K2ScCl5 [Pnma] by r2SCAN+rVV10 → atomic volume 26.9 Å^3/atom
BaYMgNbO6 [P1, no. 1] by r2SCAN → atomic volume 12.8 Å^3/atom